WC-type hafnium monosulfide in P6̄m2 / DFT-PBE / volume 17.2 Å³ per atom
ordered Hf₀.₅Zr₀.₅N in P6̄m2 / RPBE / density of states within about 0.2 eV of the Fermi level 0.253 states/eV per atom
GaZnHgAs₂ in P2/m / PET-OMAD-S (machine-learned potential) / formation energy 0.11 eV per atom
Ge₃Hf₂SnO₉ in P3m1 / DFT-PBEsol / calculated band gap 2.64 eV
W2Ti2SeTe7 in P3m1 / rev-vdW-DF2 / volume 25.6 Å³ per atom
gallium(II) sulfide (GaS), sheet / HSE06@PBE / electron affinity 3.24 eV
silver chromium disulfide (AgCrS₂) in R3m, -1% uniaxial strain along [0001] / DFT-PBE / calculated band gap 0.78 eV
ordered Sn₀.₂₅Ge₀.₇₅Te in R3̄m, +2.4% biaxial strain in the (10-10) plane, other dimensions held / DFT-PBE / calculated smallest direct gap 0.402 eV